Crystal & Symmetry & System & Theory & Remark & max. atomic spin moment m$_s$ [μB] \\
\hline
Al2 F9 Fe1 & P$\bar{3}$m1 & - & PBE & - & 4.186 \\
TiV2Ni3 & P-3 & - & PBE & - & 0.000 \\
Fe2 O14 P4 Sr1 & P$\bar{1}$ & under biaxial strain of +3% in the (001) plane & vdW-DF-cx & not the ground state & 4.092 \\
RuCr2O6 & P42/mnm & - & r2SCAN & - & 2.520 \\
Gd2Fe17B2 & C2/m & - & PBE+U & - & 7.070 \\
Li3 O8 Ti1 V3 & P2$_1$/c & - & PBE+U & - & 1.840 \\
Bi1 Cu1 F4 & Cmmm & - & r2SCAN & - & 0.085 \\
Cs3 Cu1 F5 & P4/mbm & under uniaxial strain of +1.5% in the [110] direction & PBEsol+U & - & 0.709 \\
CaNi4O8 & R-3m & -3.6% biaxial strain in the (0001) plane & LDA & - & 1.072 \\
HfV4Bi9 & P4/n & - & PBE & - & 2.040 \\
Cd1 Co1 F4 & Cmmm & +1.5% [001]/[100] shear strain & PBEsol+U & - & 2.836 \\
F11 Na1 Ti2 V1 & C2/m & - & r2SCAN & - & 2.480 \\